Calculated properties

TiB2 (space group P6/mmm), Cu diffusion by exchange with a vacancy, replacing titanium, paired with a vacancy on the Ti sublattice, rich limits from elemental solids or vacancy formation energy falling to zero, secondary compounds ignored
functional: optB86b-vdW on r2SCAN geometries
remark: the same calculation in r2SCAN missed its lab check; may not be converged with the cell's size; an upper bound; diffusion in real samples may be far faster
activation energy of diffusion with equilibrium vacancies (Ti-rich): 10.08 eV
activation energy of diffusion with equilibrium vacancies (B-rich): 6.79 eV